Calculated properties

HSE predicts that K2NpPbSe4 (P2/m) has a theoretical band-gap energy of 1.4 eV.